Simulation summary

According to optB88-vdW//rev-vdW-DF2, the elementary step MoF5* + Zn* → MoF4* + ZnF* on Mo(110) (remark: this method puts whole depositions too far uphill) has a reaction energy with each species adsorbed separately of -0.33 eV. According to rev-vdW-DF2, dissociation of adsorbed C2H2 into 2 adsorbed CH on the Si-terminated tetragonal WSi2(112) surface (remark: not checked against measurements; the surface itself rearranges) has a reaction energy with each species adsorbed separately of -0.70 eV.